DFT results

## Ga2Ir4SrGe4 (I-42m), (001) face, slab thickness = 13.4 Å
r²SCAN+SOC results
electronic density of states near the Fermi level (within about 0.2 eV): 0.359 states/eV per atom

## ZnS (zinc sulfide) (P3m1), Bi_S defect (site 7 of 8), substituted fraction x = 1/24
r²SCAN results
lattice constant a: 3.823 angstrom
c-axis lattice parameter: 25.22 angstrom
mean dopant–neighbour distance over the 4 closest atoms: 2.614 angstrom
relative change in volume per atom: 2.099 %

## Ga4In2PAs5 (Cm), Sn_In defect (next to 2 As and 2 P), substituted fraction x = 1/6
HSE results
remark: doubtful: it includes the strain energy of another functional's geometry
substitutional energy: 1.49 eV

## Zn2CdS2Te (P3m1), (11-20) face, slab thickness = 10.2 Å
PBEsol+D3(BJ) results
CBM depth below vacuum: 4.10 eV